zinc-blende GaAs [F-43m], vacancy of As, charge 0, spin 1/2, about Cs symmetry by PBEsol on HSE06 geometries (remark: this charge is never the stable one) → combined contribution of all arsenic atoms to the net spin magnetisation 0.37 electrons, combined contribution of all gallium atoms to the net spin magnetisation 0.63 electrons
quartz (SiO2) [P3_221], As–B defect pair (AsSi–BSi), spin-1/2 center with charge +1 and roughly C1 symmetry by HSE06 hybrid DFT (remark: HSE06, which gave the structure, may spread the hole too far) → combined contribution of all arsenic atoms to the net spin magnetisation 0.00 electrons, combined contribution of all boron atoms to the net spin magnetisation -0.02 electrons, combined contribution of all oxygen atoms to the net spin magnetisation 1.02 electrons, combined contribution of all silicon atoms to the net spin magnetisation 0.00 electrons
Si, As–Zn defect pair (AsSi–ZnSi), 0 charge state, S = 1/2, symmetry close to Cs by HSE06 hybrid DFT → combined contribution of all arsenic atoms to the net spin magnetisation 0.00 electrons, combined contribution of all silicon atoms to the net spin magnetisation 0.87 electrons, combined contribution of all zinc atoms to the net spin magnetisation 0.12 electrons